Relaxed structures from a DFT study of a Si vacancy near the interface of pseudomorphic Ge on Si(001)

They can include metastable forms and reference structures, such as a clean host or a free molecule. Learned potentials proposed many of the starting structures, and made any amorphous part.

A periodic cell (Ge240Si239, charge -2), relaxed in HSE06:
479
Lattice="12.174 12.174 0 -12.174 12.174 0 0 0 33.8162" pbc="T T T"
Ge -0.62 1.824 0.689
Ge 3.03 3.039 0.688
Ge -1.86 5.482 0.672
Ge 1.806 6.694 0.688
Ge -6.718 7.909 0.681
Ge 5.463 7.908 0.692
Ge -3.076 9.124 0.671
Ge 9.119 9.126 0.69
Ge 0.588 10.342 0.688
Ge -7.932 11.558 0.681
Ge 4.245 11.561 0.695
Ge -4.291 12.767 0.673
Ge 7.899 12.781 0.696
Ge -0.629 13.99 0.689
Ge 3.029 15.215 0.689
Ge -5.503 16.412 0.672
Ge 6.68 16.433 0.69
Ge -1.843 17.643 0.685
Ge 1.81 18.865 0.685
Ge 0.596 22.519 0.687
Ge -1.237 3.657 2.144
Ge 6.072 6.071 2.145
Ge -2.455 7.306 2.147
Ge -3.672 10.949 2.147
Ge -4.885 14.596 2.147
Ge 2.423 4.868 2.153
Ge 1.203 8.52 2.157
Ge -7.318 9.736 2.152
Ge 4.858 9.735 2.16
Ge 8.512 10.953 2.158
Ge -0.014 12.168 2.158
Ge 12.164 12.171 2.156
Ge -8.533 13.385 2.152
Ge 3.64 13.391 2.159
Ge 7.294 14.609 2.159
Ge -1.23 15.82 2.155
Ge 2.423 17.042 2.155
Ge 6.073 18.262 2.153
Ge -2.447 19.471 2.154
Ge 1.205 20.692 2.153
Ge 0.593 4.262 3.611
Ge 4.249 5.475 3.617
Ge -4.274 6.695 3.617
Ge -0.626 7.911 3.614
Ge 3.031 9.128 3.62
Ge -5.492 10.343 3.617
Ge 6.687 10.345 3.621
Ge -1.843 11.559 3.614
Ge 10.34 11.563 3.619
Ge -10.357 12.781 3.618
Ge 1.814 12.78 3.619
Ge -6.707 13.995 3.616
Ge 5.468 14 3.621
Ge -3.058 15.209 3.612
Ge 9.122 15.217 3.619
Ge 0.598 16.431 3.618
Ge 4.25 17.651 3.619
Ge -4.275 18.859 3.612
Ge -0.62 20.082 3.616
Ge 3.032 21.302 3.617
Ge 1.208 2.437 5.078
Ge -3.659 4.87 5.082
Ge -0.009 6.087 5.079
Ge 3.646 7.303 5.083
Ge -4.877 8.521 5.083
Ge 7.297 8.514 5.079
Ge -1.227 9.737 5.082
Ge -9.745 10.956 5.083
Ge 2.428 10.956 5.084
Ge -6.094 12.172 5.082
Ge 6.081 12.173 5.084
Ge -2.443 13.387 5.08
Ge 9.734 13.391 5.083
Ge 1.21 14.608 5.084
Ge -7.312 15.823 5.08
Ge 4.863 15.827 5.085
Ge -3.66 17.037 5.079
Ge -0.007 18.259 5.082
Ge 3.645 19.478 5.083
Ge -1.223 21.91 5.082
Ge -0.613 1.826 6.547
Ge 3.036 3.044 6.545
Ge -1.832 5.478 6.548
Ge 1.819 6.695 6.546
Ge -6.702 7.913 6.549
Ge 5.473 7.912 6.548
Ge -3.05 9.13 6.549
Ge 9.124 9.126 6.544
Ge 0.601 10.347 6.547
Ge -7.918 11.565 6.548
Ge 4.256 11.565 6.548
Ge -4.267 12.781 6.548
Ge 7.909 12.783 6.548
Ge -0.616 13.998 6.546
Ge 3.038 15.217 6.549
Ge -5.484 16.433 6.546
Ge 6.691 16.436 6.549
Ge -1.832 17.649 6.545
Ge 1.82 18.868 6.547
Ge 0.603 22.52 6.547
Ge 0 0.001 8.012
Ge -1.218 3.653 8.012
Ge 2.434 4.871 8.012
Ge -6.087 6.089 8.015
Ge 6.087 6.087 8.011
Ge -2.436 7.305 8.013
Ge 1.216 8.523 8.012
Ge -7.305 9.741 8.014
Ge 4.869 9.74 8.012
Ge -3.653 10.958 8.014
Ge 8.521 10.955 8.01
Ge -0.001 12.174 8.013
Ge -8.523 13.394 8.011
Ge 3.652 13.392 8.013
Ge -4.87 14.609 8.012
Ge 7.304 14.61 8.013
Ge -1.218 15.825 8.012
Ge 2.434 17.045 8.014
Ge -2.436 19.477 8.011
Ge 1.217 20.696 8.012
Ge -3.043 3.044 9.478
Ge 0.609 4.262 9.477
Ge 4.262 5.48 9.477
Ge -4.26 6.699 9.481
Ge -0.608 7.914 9.478
Ge -9.13 9.132 9.478
Ge 3.045 9.131 9.478
Ge 6.697 10.349 9.477
Ge -5.477 10.351 9.48
Ge -1.826 11.567 9.479
Ge 10.348 11.565 9.476
Ge -10.347 12.783 9.477
Ge 1.827 12.783 9.479
Ge -6.695 14.002 9.478
Ge 5.479 14.001 9.479
Ge -3.043 15.219 9.478
Ge 0.61 16.434 9.479
Ge 4.261 17.654 9.479
Ge -4.26 18.87 9.477
Ge -0.608 20.087 9.476
Ge 1.223 2.437 10.942
Ge -3.648 4.871 10.943
Ge 0.005 6.089 10.942
Ge 3.659 7.307 10.944
Ge -4.863 8.528 10.946
Ge 7.311 8.524 10.942
Ge -1.212 9.742 10.943
Ge -9.733 10.96 10.943
Ge 2.442 10.959 10.945
Ge -6.081 12.18 10.945
Ge 6.093 12.176 10.943
Ge -2.429 13.395 10.944
Ge 9.744 13.392 10.942
Ge 1.225 14.61 10.945
Ge -7.297 15.83 10.944
Ge 4.874 15.828 10.943
Ge -3.646 17.047 10.943
Ge 0.005 18.263 10.942
Ge 3.657 19.482 10.943
Ge -1.211 21.915 10.941
Ge -0.602 1.827 12.406
Ge -1.82 5.481 12.407
Ge 1.833 6.698 12.406
Ge -6.69 7.918 12.409
Ge 5.488 7.917 12.409
Ge -3.036 9.139 12.412
Ge 0.615 10.351 12.408
Ge -7.906 11.569 12.409
Ge 4.27 11.567 12.411
Ge -4.253 12.79 12.411
Ge 7.92 12.784 12.408
Ge -0.601 14.005 12.41
Ge -9.123 15.22 12.407
Ge 3.053 15.217 12.412
Ge -5.47 16.441 12.411
Ge 6.7 16.437 12.408
Ge -1.819 17.656 12.408
Ge 1.832 18.872 12.408
Ge -3.036 21.307 12.407
Ge 0.616 22.524 12.407
Ge -1.207 3.654 13.869
Ge 2.447 4.874 13.871
Ge -6.079 6.091 13.871
Ge -2.426 7.309 13.87
Ge 1.23 8.526 13.87
Ge -7.293 9.746 13.874
Ge 4.887 9.743 13.877
Ge -3.638 10.969 13.879
Ge 8.535 10.959 13.873
Ge -12.163 12.177 13.872
Ge 0.012 12.179 13.873
Ge -8.511 13.397 13.873
Ge 3.669 13.392 13.879
Ge -4.855 14.619 13.878
Ge 7.313 14.611 13.872
Ge -1.206 15.833 13.874
Ge 2.444 17.047 13.872
Ge -6.069 18.269 13.877
Ge -2.421 19.485 13.873
Ge 1.229 20.7 13.873
Ge -3.032 3.044 15.331
Ge 0.621 4.263 15.332
Ge 4.275 5.486 15.333
Ge -4.251 6.701 15.332
Ge -0.598 7.919 15.33
Ge -9.118 9.136 15.337
Ge 3.057 9.134 15.334
Ge 6.716 10.348 15.343
Ge -5.466 10.357 15.337
Ge -1.811 11.583 15.345
Ge 10.362 11.566 15.337
Ge -10.336 12.785 15.335
Ge 1.839 12.786 15.338
Ge -6.683 14.007 15.336
Ge 5.498 13.997 15.346
Ge -3.028 15.232 15.344
Ge 0.62 16.443 15.338
Ge 4.27 17.657 15.335
Ge -4.241 18.879 15.343
Ge -0.595 20.092 15.338
Ge 1.232 2.439 16.802
Ge -3.638 4.873 16.794
Ge 0.016 6.093 16.796
Ge 3.673 7.312 16.802
Ge -4.858 8.528 16.8
Ge 7.337 8.53 16.819
Ge -1.202 9.746 16.798
Ge -9.723 10.963 16.805
Ge 2.455 10.96 16.803
Ge -6.07 12.185 16.805
Ge 6.12 12.172 16.819
Ge -2.41 13.416 16.819
Ge 9.755 13.395 16.8
Ge 1.231 14.615 16.803
Ge -7.284 15.838 16.801
Ge 4.881 15.83 16.801
Ge -3.622 17.061 16.817
Ge 0.02 18.27 16.809
Ge 3.665 19.483 16.804
Ge -1.195 21.919 16.809
Si -0.595 1.827 18.207
Si -1.811 5.483 18.199
Si 1.842 6.704 18.203
Si -6.683 7.919 18.208
Si 5.501 7.919 18.212
Si -3.029 9.138 18.203
Si 0.624 10.356 18.204
Si -7.895 11.572 18.21
Si 4.284 11.566 18.212
Si -4.242 12.8 18.211
Si 7.954 12.77 18.233
Si -0.584 14.035 18.234
Si -9.112 15.227 18.202
Si 3.054 15.223 18.209
Si -5.456 16.448 18.209
Si 6.712 16.436 18.2
Si -1.796 17.673 18.234
Si 1.843 18.88 18.218
Si -3.006 21.307 18.234
Si 0.63 22.525 18.218
Si -1.204 3.658 19.553
Si 2.453 4.879 19.556
Si -6.073 6.086 19.553
Si -2.421 7.308 19.552
Si 1.235 8.53 19.559
Si -7.297 9.742 19.565
Si 4.902 9.744 19.57
Si -3.64 10.965 19.555
Si 8.59 10.951 19.609
Si -12.155 12.181 19.566
Si 0.014 12.183 19.557
Si -8.503 13.405 19.558
Si 3.668 13.394 19.557
Si -4.842 14.63 19.567
Si 7.321 14.609 19.554
Si -1.169 15.87 19.61
Si 2.45 17.048 19.566
Si -6.058 18.272 19.569
Si -2.379 19.497 19.606
Si 1.245 20.705 19.58
Si -3.03 3.044 20.912
Si 0.623 4.269 20.911
Si 4.282 5.487 20.916
Si -4.248 6.699 20.907
Si -0.597 7.922 20.912
Si -9.111 9.138 20.944
Si 3.065 9.138 20.918
Si 6.737 10.345 20.933
Si -5.465 10.355 20.911
Si -1.815 11.576 20.913
Si -10.33 12.791 20.91
Si 1.837 12.792 20.913
Si -6.674 14.014 20.913
Si 5.495 14 20.915
Si -3.015 15.243 20.933
Si 4.275 17.655 20.91
Si -4.226 18.881 20.93
Si 10.433 11.533 20.994
Si 0.654 16.51 20.995
Si -0.548 20.107 20.988
Si 1.23 2.444 22.265
Si -3.647 4.87 22.266
Si 0.011 6.094 22.267
Si 3.681 7.313 22.276
Si -4.862 8.522 22.262
Si 7.371 8.531 22.301
Si -1.214 9.747 22.269
Si -9.738 10.981 22.283
Si 2.444 10.964 22.271
Si -6.078 12.183 22.265
Si 6.106 12.175 22.274
Si -2.423 13.399 22.276
Si 9.758 13.394 22.27
Si 1.23 14.617 22.273
Si -7.281 15.838 22.276
Si 4.877 15.824 22.265
Si -3.596 17.074 22.301
Si 3.665 19.46 22.282
Si 0.138 18.364 22.419
Si -1.043 21.915 22.418
Si -0.6 1.836 23.623
Si -1.822 5.487 23.621
Si 1.843 6.701 23.622
Si -6.695 7.938 23.608
Si 5.519 7.918 23.631
Si -3.048 9.138 23.616
Si 0.612 10.354 23.622
Si -7.896 11.548 23.608
Si 4.273 11.564 23.626
Si -4.259 12.784 23.619
Si 7.932 12.782 23.63
Si -0.6 14.011 23.629
Si -9.114 15.216 23.625
Si 3.05 15.215 23.625
Si -5.445 16.45 23.629
Si 6.696 16.442 23.625
Si -1.757 17.703 23.66
Si -2.955 21.305 23.661
Si 1.96 19.074 23.863
Si 0.84 22.44 23.862
Si -1.212 3.661 24.974
Si 2.457 4.875 24.976
Si -2.45 7.309 24.973
Si 1.216 8.524 24.976
Si -7.617 9.636 24.956
Si 4.882 9.738 24.981
Si -3.753 10.927 24.975
Si 8.55 10.958 24.989
Si -12.153 12.183 24.96
Si -0.034 12.167 24.979
Si -8.537 13.37 24.968
Si 3.645 13.385 24.978
Si -4.871 14.608 24.979
Si 7.304 14.609 24.975
Si -1.201 15.839 24.989
Si 2.452 17.049 24.961
Si -6.02 18.28 24.993
Si 6.056 18.269 24.968
Si -2.241 19.542 25.053
Si 2.131 21.001 25.653
Si -3.043 3.045 26.331
Si 0.616 4.269 26.328
Si 4.295 5.487 26.327
Si -4.289 6.696 26.318
Si -0.621 7.916 26.325
Si 3.045 9.13 26.33
Si -5.672 10.286 26.254
Si 6.711 10.346 26.334
Si -1.892 11.548 26.314
Si 10.379 11.559 26.339
Si -10.365 12.779 26.345
Si 1.804 12.779 26.331
Si -6.712 13.989 26.317
Si 5.473 13.993 26.332
Si -3.042 15.22 26.328
Si 0.624 16.458 26.338
Si 4.24 17.645 26.346
Si -4.159 18.901 26.331
Si -0.295 20.192 26.351
Si -9.873 10.754 27.444
Si 3.422 19.561 27.445
Si -4.958 8.522 27.646
Si -6.156 12.125 27.646
Si 1.211 2.439 27.682
Si -3.671 4.872 27.676
Si -0.012 6.09 27.68
Si 3.649 7.3 27.685
Si 7.309 8.516 27.69
Si -1.258 9.736 27.676
Si 2.418 10.953 27.684
Si 6.083 12.168 27.686
Si -2.468 13.378 27.677
Si 9.739 13.386 27.681
Si 1.201 14.612 27.682
Si -7.313 15.817 27.678
Si 4.86 15.818 27.684
Si -3.654 17.044 27.688
Si -0.017 18.28 27.699
Si -1.218 21.889 27.699
Si -6.869 7.913 28.889
Si -8.051 11.464 28.888
Si -0.616 1.83 29.041
Si 3.03 3.037 29.034
Si -1.845 5.479 29.032
Si 1.816 6.69 29.036
Si 5.475 7.907 29.037
Si -3.11 9.123 29.006
Si 9.123 9.132 29.044
Si 0.58 10.341 29.031
Si 4.25 11.56 29.039
Si -4.317 12.754 29.005
Si 7.908 12.784 29.04
Si -0.632 13.99 29.031
Si 3.031 15.21 29.041
Si -5.49 16.429 29.03
Si 6.677 16.434 29.037
Si -1.835 17.645 29.042
Si 1.825 18.847 29.024
Si 0.596 22.541 29.024
Si -7.365 9.721 30.319
Si -8.567 13.318 30.312
Si 6.002 18.295 30.313
Si -1.234 3.654 30.392
Si 2.424 4.862 30.393
Si 6.076 6.078 30.393
Si -2.476 7.309 30.373
Si 1.196 8.516 30.389
Si 4.858 9.732 30.394
Si -3.687 10.947 30.376
Si 8.509 10.955 30.399
Si -0.021 12.168 30.39
Si 12.16 12.173 30.396
Si 3.638 13.385 30.396
Si -4.898 14.585 30.373
Si 7.291 14.61 30.395
Si -1.239 15.814 30.393
Si 2.417 17.037 30.396
Si -2.449 19.473 30.395
Si 1.198 20.69 30.363
Si 0.593 4.26 31.75
Si 4.247 5.471 31.75
Si -4.328 6.703 31.698
Si -0.641 7.91 31.736
Si 3.026 9.124 31.748
Si -5.534 10.331 31.7
Si -1.855 11.556 31.738
Si -10.363 12.78 31.741
Si -6.744 13.957 31.696
Si -3.071 15.198 31.74
Si 0.59 16.423 31.749
Si 4.242 17.647 31.741
Si -0.616 20.085 31.741
Si 3.016 21.297 31.727
Si 6.682 10.346 31.755
Si 10.334 11.568 31.753
Si 1.808 12.775 31.75
Si 5.465 13.996 31.753
Si 9.114 15.219 31.752
Si -4.273 18.863 31.752
Si 1.207 2.431 33.097
Si -3.693 4.884 33.074
Si -0.023 6.088 33.094
Si 3.637 7.298 33.102
Si -4.907 8.521 33.073
Si 7.29 8.516 33.104
Si -1.241 9.735 33.095
Si -9.756 10.948 33.089
Si 2.419 10.95 33.103
Si -6.117 12.155 33.072
Si 6.072 12.171 33.108
Si -2.457 13.379 33.098
Si 9.724 13.392 33.106
Si 1.199 14.601 33.104
Si -7.329 15.793 33.072
Si 4.856 15.827 33.1
Si -3.671 17.028 33.095
Si -0.018 18.256 33.096
Si 3.631 19.477 33.089
Si -1.23 21.909 33.098
